Calculated properties

CaGaPt₂Sn (P4/nmm); HSE06; density of states within about 0.2 eV of the Fermi level 0.446 states/eV per atom
GeNi₃Se₄ (Pc); MACE-MPA-0 (machine-learned potential); bulk modulus 72 GPa
CaLuSeS (P4mm); r²SCAN; volume 22 Å³ per atom
BaCl₅ILiSb (P1); PET-OMat-S (machine-learned potential); formation energy -1.7 eV per atom